DFT results

| Crystal | System | Method | Remark | IR intensity per cell from the dynamic dipole normal to the surface [km/mol] |
|---|---|---|---|---|
| a-SiO2 with 4.1 surface OH sites per nm² | band of the bend of OH bonded to Si (mixed with the Si-O stretch of OH bonded to Si; motion of the slab's own bonds; one mode per cell) at the reacting site after the step O-H* + SiHCl3 → O-SiHCl2* + HCl, slab model with a cell area of 1.5 nm² | DFT (PBEsol) | not checked against measurements; one small patch, and a learned potential made the glass; the product may have lower forms | 64 |